First-principles data

Calculations on Pa-3 MgTe2(100) on R-3m MgCN2(01-12) with r2SCAN+rVV10 yield an ideal work of separation (W_sep) of 0.422 J/m², a shortest nearest-neighbor distance across the interface of 2.25 Å and an interface dipole (ID) of 1.14 eV.

Calculations on SrRuO3(010) deposited on TiO2(112) (I4_1/amd) with r2SCAN+rVV10 (remark: this method failed a lab check: work of separation) yield an ideal work of separation (W_sep) of 1.59 J/m².

Calculations on a Ni(111) coating on rutile-type SnO2(110) with r2SCAN+rVV10 with HSE06 band edges yield a barrier height ΦBn of 0.00330 eV.

With r2SCAN+rVV10, we obtain for Hf3Te2(001) deposited on PtSe2(0001) an ideal work of separation (W_sep) of 0.353 J/m², a shortest nearest-neighbor distance across the interface of 3.45 Å and a Φ(Hf3Te2) − Φ(PtSe2) of -0.892 eV.

Calculations on GaAs(110) deposited on YScO3(100), lattice match 2 with r2SCAN+rVV10 yield an ideal work of separation (W_sep) of 1.29 J/m², a shortest nearest-neighbor distance across the interface of 1.93 Å and an interface dipole (ID) of 1.27 eV.

With DFT (r2SCAN), we obtain for the RuY–a-ZrO2 interface (remark: a learned potential made the glass) a Φm of the separated electrode of 3.09 eV and a rigid work of separation of 3.76 J/m².

Calculations on ZnWO4(110) deposited on BaMgF4(010) with r2SCAN+rVV10 with HSE06 band edges yield a valence band offset Ev(ZnWO4) − Ev(BaMgF4) of 2.13 eV and a conduction band offset Ec(ZnWO4) − Ec(BaMgF4) of -2.98 eV.

Calculations on P21/c MoO2(010) on Fm-3m HfO2(111) with r2SCAN+rVV10 yield a shortest nearest-neighbor distance across the interface of 1.80 Å and an interface dipole (ID) of 1.00 eV.

With r2SCAN+rVV10, we obtain for Au(111) deposited on TlInSe2(100), lattice match 3 a shortest nearest-neighbor distance across the interface of 2.57 Å and an interface dipole (ID) of 0.158 eV.

With HSE06 + SOC, we obtain for an In0.125Al0.1875Ga0.6875As0.5625P0.4375/InxAl1−xP (x = 0.25) heterostructure (substrate: In0.25Al0.75P(110)) a conduction band offset Ec(In0.25Al0.75P) − Ec(In0.125Al0.1875Ga0.6875As0.5625P0.4375) of -0.364 eV, a valence band offset Ev(In0.125Al0.1875Ga0.6875As0.5625P0.4375) − Ev(In0.25Al0.75P) of 0.674 eV, a calculated band gap of In0.125Al0.1875Ga0.6875As0.5625P0.4375 of 1.90 eV and a calculated band gap of In0.25Al0.75P of 2.21 eV.

With r2SCAN+rVV10 with HSE06 band edges, we obtain for Bi2O2S(021) deposited on KHoS2(10-11), lattice match 2 (remark: 4f levels left out) a valence band offset Ev(Bi2O2S) − Ev(KHoS2) of 0.138 eV and a conduction band offset Ec(Bi2O2S) − Ec(KHoS2) of -1.71 eV.

Calculations on K3Sb(0001) deposited on Al5C3N(0001) with r2SCAN+rVV10 with HSE06 band edges yield a valence band offset Ev(K3Sb) − Ev(Al5C3N) of 2.09 eV and a conduction band offset Ec(K3Sb) − Ec(Al5C3N) of 0.660 eV.